Simulation summary

formula	space group	method	largest longitudinal piezoelectric stress constant [C m⁻²]	highest longitudinal piezoelectric charge constant d [pC/N]	largest piezoelectric shear constant d [pC/N]	magnitude of the hydrostatic piezoelectric strain constant [pC/N]	maximum longitudinal piezoelectric voltage coefficient g_33* [mV m/N]	largest squared electromechanical coupling coefficient for thickness vibration [%]
Gd3Lu13O24	C2	r²SCAN and HSE06	0.08	0.4	0.8	0.2	3.7	0.0
LaPdSbO6	P312	r²SCAN	0.42	4.4	9.3	0.0	31.3	0.5
Cu2BiYO2Se2	P4mm	r²SCAN	0.57	11.0	28.6	0.4	32.7	0.7
sulvanite copper niobium sulfide	P-43m	r²SCAN	0.12	2.8	4.9	0.0	49.5	0.3
Sc2MnSe2S2	Cm	r²SCAN and PBEsol+U	0.15	2.6	5.2	0.9	15.7	0.1
K3VO8C	Cm	r²SCAN	0.23	9.5	18.1	2.0	160	1.5
Li2NaAsO4	Pmn21	r²SCAN	0.73	9.8	14.7	3.1	155	8.2
6H-cadmium iodide	P3m1	r²SCAN+rVV10 and r²SCAN	0.02	1.5	3.9	0.2	19.1	0.0